Crystal  Space group  Case  experiment  Functional  Remark  Result
orthorhombic Li3CoO4  Cmmm, orthorhombic  -  -  PBEsol  not the ground state; without LO-TO splitting  top zone-centre optical mode 625 cm⁻¹
Ti2Rh  I4/mmm  -3.6% biaxial strain in the (001) plane  -  SG4  doubtful: the average over energy may be far from the value at the Fermi level itself, and can even change the other way  near-Fermi-level density of states (DOS, window half-width ≈ 0.2 eV) 0.442 states/eV per atom
monoclinic YScSe2  Cm, monoclinic  -  -  r2SCAN  -  near-Fermi-level density of states (DOS, window half-width ≈ 0.4 eV) 0.435 states/eV per atom
tetragonal ordered Cd0.4Zn0.6S0.8Se0.2  I-4m2, tetragonal  with the lattice vectors of Mg2Zn3S4Se  -  PBEsol  -  static k value 9.4
tetragonal BaSr2SnO  P4/mmm, tetragonal  -  -  LDA  -  shear sound speed (polycrystalline) 2.542 km/s; elastic Debye temperature θD 278.7 K
K2Na2SnO4  C2/m  -  -  SCAN  -  calculated band gap Eg 1.64 eV
trigonal ordered ZnS0.5Te0.5  P3m1, trigonal  uniaxial [11-20] strain of +1%  unstrained ZnS0.5Te0.5 (alloy): band gap = 2.36 eV  GW (G₀W₀@HSE06)  -  calculated band gap Eg 1.72 eV
HfTiRu2  Fm-3m  +2.4% biaxial strain in the (001) plane, other dimensions held  -  HSE06  without LO-TO splitting  top zone-centre optical mode 226 cm⁻¹
tetragonal Ta3In  P4/mmm, tetragonal  uniaxial [001] strain of +1.6%  -  LDA  -  mean atomic volume 18.0 Å3/atom
orthorhombic W2Mo  Cmmm, orthorhombic  -  -  vdW-DF3-opt2  -  near-Fermi-level density of states (DOS, window half-width ≈ 0.2 eV) 0.505 states/eV per atom
tetragonal AlNbPt2  P4/mmm, tetragonal  -  -  r2SCAN-L  -  mean atomic volume 15.4 Å3/atom
orthorhombic Sr2MgSb2  Cmc21, orthorhombic  -  -  PET-OMat-S (machine-learned potential)  -  isotropic shear modulus μ (Hill approximation) 18.97 GPa; Young's modulus (Voigt–Reuss–Hill average) 47.29 GPa; ν_VRH 0.247; longitudinal sound velocity vl (polycrystalline) 3.647 km/s; shear sound speed (polycrystalline) 2.115 km/s; elastic Debye temperature θD 214.2 K
monoclinic ordered MgAl0.5Ga0.5AsO  Pc, monoclinic  -  -  LDA  -  mean atomic volume 16.2 Å3/atom
rhombohedral NaSbSe2  R-3m, rhombohedral  -  -  PBEsol  -  mean atomic volume 25.3 Å3/atom
orthorhombic ZnSiSb2  Pna21, orthorhombic  -  -  PBEsol  -  bulk modulus 56 GPa
B20 CoSi  P213  -2.4% uniaxial strain along [110]  -  PET-OMat-S (machine-learned potential)  -  min. optical phonon freq. at Γ (imag. as negative) 184.9 cm⁻¹
orthorhombic ScPdAg  Cmcm, orthorhombic  with the lattice vectors of ScPdZn  -  LDA  -  near-Fermi-level density of states (DOS, window half-width ≈ 0.2 eV) 0.580 states/eV per atom
trigonal Zn3S2Te  P3m1, trigonal  -  -  Stillinger-Weber (force field)  -  mean atomic volume 22.9 Å3/atom
tetragonal ScPd2Cu  P4/mmm, tetragonal  -  -  r2SCAN  -  near-Fermi-level density of states (DOS, window half-width ≈ 0.2 eV) 0.330 states/eV per atom; avg. Fermi velocity vF 2.865 10⁵ m/s; Drude plasma energy ħω_p averaged over directions 2.697 eV; ωp (basal plane) 2.695 eV; unscreened plasma frequency along c 2.702 eV; direction-averaged ρλ 41.44 10⁻¹⁶ Ω m²
orthorhombic potassium metatitanate (K2TiO3)  Imm2, orthorhombic  -  K2TiO3 (Cmcm): formation enthalpy = -1610 kJ/mol  PBEsol  -  ΔEf -2.40 eV per atom
TiNbZn2  P4/mmm  +2% uniaxial strain along [100]  -  HSE06  -  near-Fermi-level density of states (DOS, window half-width ≈ 0.2 eV) 0.478 states/eV per atom; avg. Fermi velocity vF 5.123 10⁵ m/s; elastic strain energy 2.803 meV/atom; σ (uniaxial, tension positive) 2.951 GPa
rhombohedral ordered In0.2Ga0.2Al0.6N  R3m, rhombohedral  under biaxial strain of +3% in the (0001) plane  -  r2SCAN  -  mean atomic volume 12.1 Å3/atom
monoclinic BePb3Sn2Te6  C2/m, monoclinic  -  -  r2SCAN  -  mean atomic volume 32.1 Å3/atom
trigonal CsGeSbBr6  P312, trigonal  -  -  r2SCAN  -  min. optical phonon freq. at Γ (imag. as negative) -62.77 cm⁻¹; orientationally averaged electronic relative permittivity εr,∞ 3.637; isotropically averaged refractive index n(λ → ∞) 1.907; optical anisotropy Δn (ne − no) -0.298